crystal & system & theory & remark & result \\
\hline
a-Si3N4 with 4.3 NH2/nm² and 4.3 NH/nm² & reaction [C5H7O2]* + Ru(tmm)(CO)3 → [C5H7O2]Ru(tmm)(CO)2* + CO (Ru(tmm)(CO)3 = tricarbonyl(trimethylenemethane)ruthenium) at a full inhibitor layer of acetylacetone (enol) (bound by Hacac + NH2* → C5H7O2* + NH3; 3.4 per nm²), at a gas pressure of 10 Pa, in a 1.16 nm² simulation cell & transition-state theory on HSE06-D3(BJ)//r2SCAN+rVV10 & not checked against measurements; from a constrained structure, not a true saddle; its edge-sharing tetrahedra may be unusually reactive; one patch of a glass that a learned potential made; the slab has a lower form; with estimated vibrations & log10 of the net turnover frequency in s⁻¹ at 150 °C, neglecting competing reactions -18.6; log10 of the net turnover frequency in s⁻¹ at 250 °C, neglecting competing reactions -15.1; log10 of the net turnover frequency in s⁻¹ at 350 °C, neglecting competing reactions -12.7 \\
amorphous SiO2 with 4.1 OH per nm² & reaction O-H* + IMe → O* and (IMe·H)* (IMe = 1,3-dimethylimidazol-2-ylidene), 1.45 nm² cell, gas at 10 Pa & transition-state theory on r2SCAN+rVV10 & this method missed its lab check on sticking probabilities; no saddle was found; one patch of a glass that a learned potential made; the product can fall back, so it assumes a further step that takes 1 s; the reference surface relaxed to a lower form; the slab has a lower form & log10 of the net turnover frequency in s⁻¹ at 150 °C, neglecting competing reactions 4.4; log10 of the net turnover frequency in s⁻¹ at 250 °C, neglecting competing reactions 4.4; log10 of the net turnover frequency in s⁻¹ at 350 °C, neglecting competing reactions 2.9; log10 of the net turnover frequency in s⁻¹ at 450 °C, neglecting competing reactions 0.7 \\
bare Ru(0001) surface & reaction Ru(dmpd)2 → C14H21Ru* + H* (by C-H scission; Ru(dmpd)2 = bis(2,4-dimethylpentadienyl)ruthenium) at a full inhibitor layer of aniline (bound by aniline → C6H6N* + ½ H2; 1.9 per nm²), at a gas pressure of 10 Pa, in a 1.57 nm² simulation cell & transition-state theory on rev-vdW-DF2//r2SCAN+rVV10 & not checked against measurements; assumes that the H is carried off; with estimated vibrations & log10 of the net turnover frequency in s⁻¹ at 150 °C, neglecting competing reactions -2.9; log10 of the net turnover frequency in s⁻¹ at 250 °C, neglecting competing reactions -2.9; log10 of the net turnover frequency in s⁻¹ at 350 °C, neglecting competing reactions -2.9 \\
bare W(110) surface & reaction BuNH2 → C4H10N* + H* (by N-H scission; BuNH2 = butylamine), at a gas pressure of 10 Pa, in a 1.13 nm² simulation cell & transition-state theory on optB88-vdW//r2SCAN+rVV10 & r2SCAN+rVV10 missed its lab check on sticking probabilities; with estimated vibrations & log10 of the net turnover frequency in s⁻¹ at 150 °C, neglecting competing reactions 2.8; log10 of the net turnover frequency in s⁻¹ at 250 °C, neglecting competing reactions 4.2; log10 of the net turnover frequency in s⁻¹ at 350 °C, neglecting competing reactions 4.2; log10 of the net turnover frequency in s⁻¹ at 450 °C, neglecting competing reactions 3.8 \\
amorphous Al2O3 surface with 7.2 F atoms per nm² & reaction F* + RuO4 → RuO4F* (bound by one of its O in the place of that F), at a gas pressure of 10 Pa, in a 1.11 nm² simulation cell & transition-state theory on optB88-vdW//r2SCAN+rVV10 & r2SCAN+rVV10 missed its lab check on sticking probabilities; one patch of a glass that a learned potential made; the product can fall back, so it assumes a further step that takes 1 s; the slab has a lower form & log10 of the net turnover frequency in s⁻¹ at 150 °C, neglecting competing reactions -11.9; log10 of the net turnover frequency in s⁻¹ at 250 °C, neglecting competing reactions -12.1; log10 of the net turnover frequency in s⁻¹ at 350 °C, neglecting competing reactions -12.2; log10 of the net turnover frequency in s⁻¹ at 450 °C, neglecting competing reactions -12.3 \\